{"formula": "CoO2", "case": "sheet, two layers, parallel, O over O", "xc": "HSE03", "largest spin moment on one atom [μB]": 1.140}
{"formula": "CoMn", "sg": "P-6m2", "xc": "GGA-PBE", "density of states within about 0.4 eV of the Fermi level [states/eV per atom]": 1.350}